Computed values

Zr3Ni4Bi4 (space group I-42m) by r²SCAN (remark: signs depend on the cell's orientation) => EO coefficient r41 1.99 pm/V, EO coefficient r63 1.88 pm/V
wurtzite aluminum antimonide by r2SCAN+rVV10 => vibrational free energy F_vib at T = 50 K 36 meV/atom, vibrational free energy F_vib at T = 100 K 32 meV/atom, vibrational free energy F_vib at T = 200 K 13 meV/atom, vibrational free energy F_vib at T = 298 K -15 meV/atom, vibrational free energy F_vib at T = 600 K -145 meV/atom, vibrational free energy F_vib at T = 1000 K -376 meV/atom
Mg2GeO4 (magnesium orthogermanate) (space group Fd-3m, cubic), hole-type charge carriers by PBEsol on HSE06 bands+SOC => m*_DOS (all valleys, 300 K) 5.4 m₀, effective DOS at 300 K 32 ×10¹⁹ per cm³, modeled Seebeck coefficient at a carrier concentration of 1 × 10¹⁸ cm⁻³ and 300 K 680 μV/K, calculated maximum power factor S²σ at T = 300 K 17 μW/(cm K²), electronic contribution to the dielectric constant 3.10, total dielectric constant (electronic + ionic) 8.2
AgNiF3 (space group Cmcm), at 300 K by r2SCAN+U => a-axis phonon thermal conductivity κph 4.1 W m-1 K-1, κph ∥ b 1.5 W m-1 K-1, κL along c 3.5 W m-1 K-1
GaSbO4 (gallium antimonate) (space group P2_1/c, monoclinic) by r²SCAN => mean onsite force constant of the gallium atoms 255 N/m, mean onsite force constant of the antimony atoms 601 N/m, mean onsite force constant of the oxygen atoms 261 N/m
B2 Ba1 Ca1 O5 (space group P2_1/c, monoclinic) by r²SCAN (remark: has imaginary modes) => electronic contribution to the dielectric constant 2.83, optical index n 1.68, birefringence Δn 0.075, normal-incidence reflectance below the band gap 0.065, electronic polarizability 11.2 Å³ per formula unit, wavenumber of the highest-lying longitudinal polar phonon 1471 cm^-1
Bi2 O1 Se2 (space group Cmc2_1, orthorhombic), for T = 300 K by r2SCAN+rVV10 => median group speed of heat-carrying modes in the direction of best heat conduction 1.3 km/s, κ-weighted median phonon lifetime for transport along the most conductive direction 5.8 ps
Ag2 In1 O4 Sc1 (space group P-3m1, trigonal), for T = 600 K by r²SCAN => frequency below which phonons contribute 50% of κL in 100 nm grains 109 cm^-1, frequency below which phonons contribute 90% of κL in 100 nm grains 292 cm^-1